Simulation summary

CCSD(T)-corrected RPA+rSE//r2SCAN+rVV10 run on SiCl4 on α-cristobalite SiO2 (101) with 4.9 NH2 per square nanometre, molecularly adsorbed at 0.61 per nm² (remark: not checked against measurements; the surface is metastable, as it has a lower form) finished: electronic adsorption energy ΔE_ads, exothermic negative = -0.43 eV